Computed values

Compound & Space group & System & Functional & Remark & Result \\
\hline
CsKSi2H6 & R-3m & - & an estimate of the light of Eu²⁺ (r2SCAN+U ΔSCF and a learned potential's force constants for a structure that it relaxed and DFT didn't) & - & predicted Stokes shift ΔS for Eu²⁺ 0.52 eV; estimated Eu(II) PL linewidth at T = 300 K 302 meV \\
BeAlBO4 & R3 & - & r2SCAN meta-GGA & - & ΔE$_{f}$ -2.93 eV/atom \\
CsZnF3 & P63/mmc & ion: Zn, by: vacancy, directions: 1 & r2SCAN (on a learned potential's structures, which DFT didn't relax again where its forces were small, with any size correction from that potential's own relaxations) & - & Zn vacancy migration barrier 0.65 eV \\
BaBe2Si2O7 & Pmn21 & ion: Li, by: interstitial & the learned potential PET-MAD (on structures that it relaxed and DFT didn't) & - & Li interstitial migration barrier (MLIP) 0.81 eV; MLIP lithium interstitial migration energy for three-dimensional diffusion 0.97 eV \\
rock-salt LuTe & Fm-3m & (100) surface & DFT (PBE) & - & surface energy γ 0.17 J m⁻² \\
Zn$_{2}$GaSe$_{3}$Br & P1, #1 & - & DFT-LDA & - & theoretical smallest direct band-gap energy E$_{g}$,dir 1.60 eV \\
O-bridged dimer structure HO–Si(CH$_{2}$)–O–Si–CCH & - & - & DFT (PBE) & - & sum of the strain and steric energies 1.12 eV per dimer \\
Ac$_{2}$SbTe(110) surface & P4/mmm, #123 & - & RPBE & - & adsorption energy of atomic hydrogen at the GGA-RPBE level 0.30 eV; *CO adsorption energy ΔE from RPBE -0.41 eV; relative adsorption energy E$_{ad}$(H) − E$_{ad}$(CO) at the RPBE level 0.71 eV \\
KTl$_{2}$O$_{2}$F$_{3}$ & Cmcm, #63 & - & DFT (PBE) & - & density 6.15 g/cc; energy relative to the most stable decomposition products 84 meV/atom; cohesion energy 3.34 eV/atom \\
CsSrPd$_{3}$Sb$_{3}$(001) surface & Pmmm, #47 & different surface termination & r2SCAN+rVV10 & perhaps lowered by a distortion & surface energy γ 0.49 J m⁻² \\
Ra$_{3}$ScRhO$_{6}$ & C2/m, #12 & - & r2SCAN meta-GGA & - & ΔE$_{f}$ -2.61 eV/atom \\
Ag$_{2}$MnTeO$_{6}$ & P$\bar{3}$1c, #163 & - & r2SCAN+U & - & volume 12.7 Å^3/atom \\
zirconium triselenide (ZrSe$_{3}$) & P2$_{1}$/m, #11 & - & r2SCAN+rVV10 & - & ΔE$_{f}$ -1.24 eV/atom \\
lithium calcium silicate (Li$_{2}$CaSiO$_{4}$) & I$\bar{4}$2m, #121 & - & PBEsol, at the ground state's structure & - & Ce(III) 5d level depth below E$_{C}$ (est.) 1.45 eV \\
Ag2SeO4 & Fd-3m & interstitial H & a hydrogen-like model (on r2SCAN's band mass) & - & donor level below the CBM 0.05 eV; ionization energy of the deepest defect level, measured from the nearer band edge 0.05 eV \\
GdSI & Pmmn, #59 & - & r2SCAN+rVV10 & - & theoretical smallest direct band-gap energy E$_{g}$,dir 2.81 eV \\